Simulation summary

Q: What does r2SCAN meta-GGA give for rhombohedral barium titanate?
A: The Bader volume averaged over Ba sites is 20.6 Å³, the Bader volume averaged over Ti sites is 7.1 Å³ and the Bader volume averaged over O sites is 12.5 Å³.

Task: estimate the r2SCAN meta-GGA result for MgNi$_{9}$Sb$_{2}$ (P4/mmm, #123).
Answer: Bader volume averaged over Mg sites 4.8 Å³, Bader volume averaged over Ni sites 12.3 Å³ and Bader volume averaged over Sb sites 16.0 Å³

Q: What does r2SCAN+rVV10 give for monoclinic thallium gallium disulfide?
A: The Bader volume averaged over Tl sites is 29.4 Å³, the Bader volume averaged over Ga sites is 12.2 Å³ and the Bader volume averaged over S sites is 28.4 Å³.

Q: What does r2SCAN meta-GGA give for Y3Pd8Ag (R3m)?
A: The Bader volume averaged over Y sites is 15.3 Å³, the Bader volume averaged over Pd sites is 19.0 Å³ and the Bader volume averaged over Ag sites is 20.1 Å³.